Calculated properties

Task: estimate the r²SCAN result for Ga substituting for Ni in wolframite-type NiMoO4 (space group P2/c) (1 in 4) (remark: not the ground state).
Answer: cell parameter a 4.565 Å, lattice parameter b 5.633 Å, lattice parameter c 4.879 Å, ⟨d⟩ from the doped site to its 6 NNs 1.990 Å and change in average atomic volume -0.299 %

Task: estimate the rVV10 result for the neutral sulfur vacancy (V_{S}) (site 2 of 3) in monoclinic Hf₄S₃Se₄Te (space group Pm) (24-atom cell, from the pure elements).
Answer: formation energy 4.35 eV

Q: What does PBEsol give for rhombohedral Mg₃Hf₂ (space group R3̄m)?
A: The DOS near EF (about ±0.2 eV) is 0.555 states/eV per atom, the polycrystalline shear modulus in the Voigt-Reuss-Hill approximation is 26.05 GPa, the Hill-averaged Young's modulus is 68.23 GPa, the elastic constant C11 is 125.7 GPa, the elastic constant C12 is 39.34 GPa and the elastic constant C13 is 20.48 GPa.

Q: What does HISS give for Pt3Pd5 (space group R-3m)?
A: The DOS near EF (about ±0.4 eV) is 1.104 states/eV per atom.

Task: estimate the BEEF-vdW result for a (010)-oriented surface of orthorhombic WRh₂Co (space group Ama2) (9.2 Å film) (remark: doubtful).
Answer: largest local magnetic moment (spin contribution) 0.769 μB

Q: What does r²SCAN give for a neutral oxygen interstitial defect (Oᵢ) in tetragonal Pd₅Ag (space group P4/mmm) (54-atom cell)?
A: The DOS near EF (about ±0.4 eV) is 1.314 states/eV per atom.

Q: What does r2SCAN+D3(BJ) give for monoclinic Zr₃Pt₂Se₁₀ (space group C2/m)?
A: The CBM effective mass is 0.53 mₑ.

Q: What does MACE-MPA-0 (machine-learned potential) give for tetragonal Fe₂Ir₂Mn₂AlGa (space group P4̄m2)?
A: The excess enthalpy over a mechanical mixture of F4̄3m FeIrMnGa and F4̄3m FeIrMnAl is 1.614 meV per atom.

Task: estimate the HISS result for rhombohedral Ba₂RhNi₂ (space group R3̄m).
Answer: DOS near EF (about ±0.2 eV) 0.458 states/eV per atom

Task: estimate the r²SCAN result for triclinic SnGe₂SiTe₅S₃ (space group P1) (remark: doubtful).
Answer: hole conductivity effective mass (directional harmonic mean) 0.867 mₑ

Task: estimate the PBEsol result for VNi (space group P4/nmm).
Answer: DOS near EF (about ±0.2 eV) 0.860 states/eV per atom, average vF 2.821 10⁵ m/s, polycrystalline shear modulus in the Voigt-Reuss-Hill approximation 67.16 GPa, Hill-averaged Young's modulus 183.2 GPa, elastic constant C11 267.1 GPa and elastic constant C12 239.4 GPa

Q: What does r2SCAN+SOC give for the (110) surface of HgF2 (space group Fm-3m) (15.7 Å film)?
A: The calculated Eg (direct) is 1.287 eV.

Q: What does HLE17 give for a neutral O interstitial in Ge3Sb2Se3Te3 (space group P1) (33-atom cell)?
A: The DOS near EF (about ±0.4 eV) is 0.310 states/eV per atom.

Q: What does HSE06 give for hexagonal Zr₄AsN₂S (space group P6̄m2)?
A: The calculated Eg is 0.00 eV.

Task: estimate the MACE-MPA-0 (machine-learned potential) result for BaCdCu4O6 (space group C2/m).
Answer: ΔHf -1.04 eV/atom

Task: estimate the HSE06 result for a (010)-oriented surface of monoclinic Sc₆SeS₅ (space group C2/m) (16.5 Å film).
Answer: work function 2.65 eV